Calculated properties

Formula & Space group & Theory & Result \\
\hline
IrTi$_{3}$ & Immm, #71 & DFT-r2SCAN & absorptive part of the interband relative permittivity at 3 eV 16; absorptive part of the interband relative permittivity at 5 eV 12 \\
Au$_{6}$Ba$_{2}$CuSn & C2/m, #12 & DFT-r2SCAN & interband ε$_{2}$ averaged over 800–2500 nm 33 \\
Cu6GaGe & Pmm2 & DFT-r2SCAN & calculated band gap E$_{g}$ 0.00 eV \\
Sr3FeTiO7 & I4mm & r2SCAN+U & ħω_p (intraband, unscreened) 1.83 eV; smallest principal Drude plasma energy ħω_p 0.33 eV; lowest plasmon energy 1.06 eV; extent of the optically clear region above the plasmon energy 0.00 eV; solar absorptance of an opaque sample 79 %; luminous transmittance of a 10 nm thick film 79 % \\
LaNiSb & P-6m2 & DFT-r2SCAN & shortest Ni–Sb bond length 2.53 angstrom; shortest La–Sb bond length 3.32 angstrom \\
CoFeGaRu & F$\bar{4}$3m, #216 & DFT-r2SCAN & formation energy per atom -0.22 eV/atom \\
Ni$_{2}$Pt & Cmcm, #63 & DFT-r2SCAN & log-log slope of magnetic moment versus volume 0.79; bulk modulus 228 GPa \\
Li$_{2}$O$_{4}$Tc & I$\bar{4}$2d, #122 & DFT-r2SCAN & volume 12.1 Å³ per atom \\